Simulation summary

compound  symmetry  case  theory  remark  result
NaSbBr₂Cl₂  Pm, no. 6  (100) biaxial strain, ε = +3%  PBE+D3(BJ)  -  energy relative to the unstrained cell 4.733 meV/atom; mean in-plane stress, positive in tension 0.854 GPa
OsSb2  Pnnm  +2% uniaxial strain along [100], other dimensions held  PET-OMat-S (machine-learned potential)  -  energy relative to the unstrained cell 6.320 meV/atom; uniaxial stress, positive in tension 4.544 GPa
ordered In₀.₂₅Al₀.₇₅N  P3m1, no. 156  (0001) biaxial strain, ε = -2%  PET-MAD-S 1.6 (machine-learned potential)  -  energy relative to the unstrained cell 11.62 meV/atom; mean in-plane stress, positive in tension -8.224 GPa
tetragonal zirconia  -  +1.12% shear deformation between [110] and [001]  rigid-ion Morse (force field)  doubtful  energy relative to the unstrained cell 0.479 meV/atom; shear stress 1.245 GPa
ordered Mg₀.₇₅Cd₀.₁₂₅Zn₀.₁₂₅O  P4/mmm, no. 123  (001) biaxial strain, ε = +1.5%  PET-MAD-S 1.6 (machine-learned potential)  -  energy relative to the unstrained cell 4.012 meV/atom; mean in-plane stress, positive in tension 4.129 GPa
Hf3ZrO8  Amm2  +0.8% uniaxial strain along [100]  PBEsol  -  energy relative to the unstrained cell 0.501 meV/atom; uniaxial stress, positive in tension 1.940 GPa
MgScPtSi  P6₃mc, no. 186  -1.5% [11̄00] uniaxial strain  PET-MAD-S 1.6 (machine-learned potential)  -  energy relative to the unstrained cell 1.916 meV/atom; uniaxial stress, positive in tension -2.357 GPa
ordered In₀.₅Al₀.₅P  P4̄m2, no. 115  -3% strain along [001], no Poisson relaxation  MACE-MPA-0 (machine-learned potential)  -  energy relative to the unstrained cell 8.197 meV/atom; uniaxial stress, positive in tension -3.732 GPa
gallium arsenide  -  -3% [001] uniaxial strain  RPBE  -  energy relative to the unstrained cell 4.919 meV/atom; uniaxial stress, positive in tension -2.074 GPa
SiGe  Pmm2  +0.8% biaxial strain in the (001) plane  vdW-DF  -  energy relative to the unstrained cell 1.180 meV/atom; mean in-plane stress, positive in tension 1.033 GPa
CuPt-ordered In₀.₅Ga₀.₅P  R3m, no. 160  (0001) biaxial strain, ε = +1%  PBE  -  energy relative to the unstrained cell 1.953 meV/atom; mean in-plane stress, positive in tension 1.379 GPa
TaNb2N3  Amm2  +2% uniaxial strain along [100], other dimensions held  MACE-MPA-0 (machine-learned potential)  -  energy relative to the unstrained cell 7.475 meV/atom; uniaxial stress, positive in tension 11.08 GPa
ordered Ge₀.₆₂₅Sn₀.₃₇₅  P3m1, no. 156  (112̄0) biaxial strain, ε = -3%  PET-OMat-S (machine-learned potential)  -  energy relative to the unstrained cell 16.65 meV/atom; mean in-plane stress, positive in tension -3.182 GPa
Sr₄As₂O  I4/mmm, no. 139  +1.5% [110] uniaxial strain  revPBE  -  energy relative to the unstrained cell 1.491 meV/atom; uniaxial stress, positive in tension 1.104 GPa
Sc₃CoC₄  Immm, no. 71  (001) biaxial strain, ε = +2%  PBE  -  energy relative to the unstrained cell 10.39 meV/atom; mean in-plane stress, positive in tension 7.398 GPa
ordered Hf₀.₅Zr₀.₅AsP  Pm, no. 6  +1.2% [100] uniaxial strain  PET-MAD-S 1.6 (machine-learned potential)  -  energy relative to the unstrained cell 1.269 meV/atom; uniaxial stress, positive in tension 1.902 GPa
Ag₃AuCu₂Sn₂  Amm2, no. 38  (001) biaxial strain, ε = -0.75%  PBEsol  doubtful  energy relative to the unstrained cell 0.481 meV/atom
CdHgTe2  P3m1  +1% biaxial strain in the (0001) plane  Stillinger-Weber (force field)  -  energy relative to the unstrained cell 1.581 meV/atom; mean in-plane stress, positive in tension 0.751 GPa
Ni4SiGe3  Pm  +3% biaxial strain in the (001) plane  MACE-MPA-0 (machine-learned potential)  -  energy relative to the unstrained cell 13.29 meV/atom; mean in-plane stress, positive in tension 5.076 GPa
zinc germanium nitride  R3m, no. 160  -1% [0001] uniaxial strain  MACE-MPA-0+D3(BJ) (machine-learned potential)  -  energy relative to the unstrained cell 1.015 meV/atom; uniaxial stress, positive in tension -2.752 GPa
sodium bismuth sulfide  I4₁/amd, no. 141  +2.4% [100] uniaxial strain  MACE-MPA-0 (machine-learned potential)  -  energy relative to the unstrained cell 4.254 meV/atom; uniaxial stress, positive in tension 2.275 GPa
Ag₂ZnGeS₄  I4̄, no. 82  (001) biaxial strain, ε = +0.75%  LDA  -  energy relative to the unstrained cell 0.427 meV/atom; mean in-plane stress, positive in tension 0.523 GPa
ordered Ba₀.₅Sr₀.₅TiO₃  P4/mmm, no. 123  (100) biaxial strain, ε = +1.2%  PBEsol  -  energy relative to the unstrained cell 3.611 meV/atom; mean in-plane stress, positive in tension 4.135 GPa
Cd₂Zr₂P₃Cl₃  C2/m, no. 12  +3% [001] uniaxial strain  PBE+D3(BJ)  -  energy relative to the unstrained cell 4.549 meV/atom; uniaxial stress, positive in tension 2.204 GPa